Computed values

formula, symmetry, case, theory, remark, result
CrIr3, #194, "(0001) facet, 8.5 Å film", DFT (LDA), -, degree of spin polarisation around EF 10.32 %; maximum atom-resolved spin moment 1.648 μ_B
MnPt2Al, P4/mmm, "(110) surface, 8.0 Å film", DFT-PBEsol, not the ground state, degree of spin polarisation around EF -20.81 %; maximum atom-resolved spin moment 4.167 μ_B
Ni3CuS8, #148, "Zn atom occupying a Ni lattice site (ZnNi), 1 in 6", DFT-PBEsol, -, degree of spin polarisation around EF -0.61 %; net magnetic moment of the simulation cell (spin only) 0.181 μ_B; maximum atom-resolved spin moment 0.239 μ_B
YbFe4Ge2, #136, -, DFT-PBEsol, -, degree of spin polarisation around EF -23.01 %; maximum atom-resolved spin moment 1.111 μ_B
CsPrS2, #166, "(11-20) facet, 8.4 Å film", DFT-PBEsol, -, degree of spin polarisation around EF 100 %; maximum atom-resolved spin moment 1.978 μ_B
VNi2Si3, #115, "Bi atom occupying a Si lattice site (Bi_{Si}) (site 1 of 3), 16.7% Bi", DFT-PBEsol, -, degree of spin polarisation around EF 22.80 %; net magnetic moment of the simulation cell (spin only) 1.52 μ_B; maximum atom-resolved spin moment 0.632 μ_B
CoCu2, #187, "(11-20) facet, 4.9 Å film", DFT-r2SCAN, doubtful, degree of spin polarisation around EF -16.93 %
Mn2FePdNi2, #99, "(110) facet, 3.9 Å film", DFT-r2SCAN, doubtful, degree of spin polarisation around EF -41.65 %